Simulation summary

At the HSE03 level, Ti2WC2Si [P3m1] shows a calculated bandgap of 0.0 eV.
At the rVV10 level, MgNbVO2F8 [Cm] (+3.6% uniaxial strain along [100], other dimensions held) shows a calculated bandgap of 2.6 eV.
According to B3LYP, zinc-blende GeC [F-43m] has a calculated bandgap of 3.1 eV.
According to r²SCAN, ZrHfNiSi₃ [Amm2] (lattice fixed to that of ZrTiNiSi₃) has a calculated bandgap of 0.0 eV.
At the HSE level, Zr₄PdAg [Cmmm] shows a calculated bandgap of 0.0 eV.
At the HSE level, Mg₂CoZnCu₂ [C2/m] shows a calculated bandgap of 0.0 eV.
At the PBEsol+DMFT level, MoSi₂C₃ [P3m1] shows a calculated bandgap of 0.0 eV.
At the r²SCAN level, CdZn5SSe5 [Cm] shows a calculated bandgap of 1.8 eV.
According to SOGGA, ZrNb [P4/nmm] has a calculated bandgap of 0.0 eV.
According to optB86b-vdW, TiAuAl [P6̄2m] (lattice fixed to that of TiIrAl) has a calculated bandgap of 0.0 eV.
At the B3PW91 level, K₂GeBr₄ [C2/m] (+0.5% isotropic strain within the (001) plane) shows a calculated bandgap of 3.5 eV.
At the HSE level, Ba₂SrAs₂ [P3̄m1] (-1.5% isotropic strain within the (0001) plane) shows a calculated bandgap of 1.1 eV.
According to OFR2, NbNi₂Mg [P4/mmm] (lattice fixed to that of NbNi₂In) has a calculated bandgap of 0.0 eV.
At the HISS level, Pb₄S₂SeTe [I4̄m2] shows a calculated bandgap of 0.6 eV.
According to r²SCAN, Ca₂Cu₂Ge₂C [C2/m] has a calculated bandgap of 0.0 eV.
At the HSE level, Zn₆Ag₂B [Fm3̄m] shows a calculated bandgap of 0.0 eV.